[DFT (LDA)] Ti-Nb-Ru-Al compound TiNbRu₄Al₂ (R-3m, No. 166): average DOS within approximately ±0.2 eV of the Fermi level = 0.549 states/eV per atom
[DFT (PBE)] Cu-Co-Ni compound CuCo₂Ni (Pmm2, No. 25): average DOS within approximately ±0.2 eV of the Fermi level = 1.064 states/eV per atom, average Fermi velocity = 2.613 10⁵ m/s, spin polarization near E_F = -70.94 %, maximum site-projected spin moment = 1.805 Bohr magnetons